[transition-state theory with Eckart tunneling on r2SCAN-D4//ωB97X-D3(BJ)] gas-phase reaction Ru(chd)(CO)2 + Si(OOH)(OSiH3)3 → RuH(OOSi(OSiH3)3)(chd)(CO)2, second reactant: a molecular model of a hydroperoxide; surface modeled: silica; chd: 1,3-cyclohexadiene (remark: not checked against measurements): log10 of the rate constant in cm³ molecule⁻¹ s⁻¹ (100 °C, high-pressure limit) = -22.1, log10 of the rate constant in cm³ molecule⁻¹ s⁻¹ (200 °C, high-pressure limit) = -21.2, log10 of the rate constant in cm³ molecule⁻¹ s⁻¹ (300 °C, high-pressure limit) = -20.6, log10 of the rate constant in cm³ molecule⁻¹ s⁻¹ (400 °C, high-pressure limit) = -20.1
[r2SCAN+rVV10] Mg-V codoped zincblende AlN with 16.7% and 8.33% of the cations replaced, respectively, fully relaxed, single Al36Mg8V4N48 SQS: mean Bader charge of Al = 2.49 e, mean Bader charge of V = 1.99 e, mean Bader charge of Mg = 1.69 e, mean Bader charge of N = -2.31 e
[r2SCAN-D4//ωB97X-D3(BJ)] gaseous CoF(CO)3, name: tricarbonylfluorocobalt (remark: a ground state's spin is unsure): electronic energy of the singlet relative to the triplet = 0.31 eV
[ωB97M-V//ωB97X-D3(BJ)] gaseous OsO2, name: osmium dioxide (remark: spin-contaminated): change in the cation's energy on relaxing from the neutral's geometry = -0.29 eV
[HSE06] w-AlN, Si_N defect, charge 0, spin 1/2, about C1 symmetry, nucleus: N with 4 Al at 1.87 to 1.89 Å, 3.13 Å from the atom with the most spin: net p spin on the atom (in its PAW sphere) = 0.016 electrons
[RPA+rSE@PBEsol//r2SCAN+rVV10] CH4 on the 2×1 Si(100) surface, each dimer half OH- and half H-terminated, with the OH ends all on one side of the row, undissociated, 0.85 molecules/nm² (remark: not checked against measurements): adsorption energy (negative if bound) = -0.13 eV
[r2SCAN] interstitial N at the metastable form of the coincidence interface of RuAl(110) with O-terminated α-quartz SiO2(0001), Γ = 1/1.26 atoms/nm², 10:6 interface supercell, twisted by 0°, SiO2 lattice strained 1.1% and -1% (remark: this method missed its lab check; an idealized interface, with no sites tried inside the SiO2; the partner has distorted; the clean interface may be only metastable; may not be fully relaxed; the host has moments that may be an artifact; the interface was relaxed in a higher electronic state; the conductor would break within itself first; the fracture surfaces are metastable; the bare oxygen-rich face may have a lower form): Rice-Wang change in the work of separation per solute atom (negative if embrittling) (solute on the RuAl fracture surface) = 0.33 eV, change in the work of separation per area (solute on the RuAl fracture surface) = 0.04 J/m²
[r2SCAN] a-InGaZnO4 at a low density of 5.53 g/cm³, Ga atom (bonded to 4 O; 2.74 Å from the defect) at interstitial H (charge -1; as a hydroxyl; nearest metals Ga at 2.4 Å, In at 2.6 Å, In at 2.7 Å, Ga at 2.7 Å and Ga at 2.9 Å) (remark: such values missed their lab check; a learned potential made the glass; metals trap two of the electrons, and in HSE06 such forms are almost never as stable as charge +1; the sign means little, as η is near 1): quadrupole coupling C_Q of ⁷¹Ga = 13.2 MHz, field-gradient asymmetry η = 0.95
[transition-state theory on r2SCAN+rVV10] Si40O40N18C10H14 model of amorphous SiOCN with 11 at.% hydrogen, one He atom, site: bottleneck of one cell, ring atoms: 8 Si, 1 C, 2 N, 5 O, center to nearest atom of undisturbed glass: 2.13 Å, closest contact: He–H 2.19 Å (remark: not checked against measurements; the glass is a bond-switching model; uncertain by an order of magnitude or more; a real film may be far more permeable): log10 of the permeability in mol/(m s Pa) (that cell's, dilute gas, 25 °C) = -14.0, log10 of the permeability in mol/(m s Pa) (that cell's, dilute gas, 200 °C) = -13.5, log10 of the permeability in mol/(m s Pa) (that cell's, dilute gas, 400 °C) = -13.3
[LAK on r2SCAN geometries] amorphous indium gallium zinc oxide with an atomic ratio of In:Ga:Zn = 1:3:2, H atom (neighbours Zn at 1.67 Å (which has 4 O), In at 1.82 Å (5 O); nearest O at 2.52 and 2.52 Å) at an O vacancy holding one H (charge -1; as H on metal; the missing O was bonded to 1 In and 2 Ga; nearest metals Ga at 1.5 Å, Ga at 1.7 Å, In at 2.7 Å, Zn at 3.1 Å and In at 3.5 Å) (remark: such values missed their lab check, which had only other elements; a learned potential made the glass; metals trap two of the electrons, and in HSE06 such forms are almost never as stable as charge +1): quadrupole coupling C_Q of ²H = 0.058 MHz, field-gradient asymmetry η = 0.65
[HSE06] sinoite (Si2N2O), O_N–F_O center, ground-state structure at each charge state q (remark: not checked against measurements): transition level above the valence band top at a hydrostatic volume change of -1.5% (0/-2) = 5.386 eV, transition level above the valence band top at a hydrostatic volume change of +1.5% (0/-2) = 5.280 eV, transition level above the valence band top at -2% biaxial strain in the (001) plane (0/-2) = 5.405 eV, transition level above the valence band top at +2% biaxial strain in the (001) plane (0/-2) = 5.278 eV, transition level above the valence band top at -1% strain under uniaxial stress along [100] (0/-2) = 5.448 eV, transition level above the valence band top at +1% strain under uniaxial stress along [100] (0/-2) = 5.209 eV
[r2SCAN on r2SCAN+rVV10 geometries] (0001)-oriented α-Al2O3 with its surface hydroxylated to 15.3 bridging OH per nm², surface Al atom (bonded to 5 O, and to F of the adsorbate; 0.9 Å below the adsorbate-free surface's top heavy atom) beside reacted PF5 (split into F4HOP (with OH from the slab, with no bond to the surface) and F (on Al)), adsorbed at an areal density of 0.73/nm² (remark: other products may be lower): Bader charge of Al (ground state) = 2.51 e, Bader charge of Al (with the core hole, counting its charge) = 3.02 e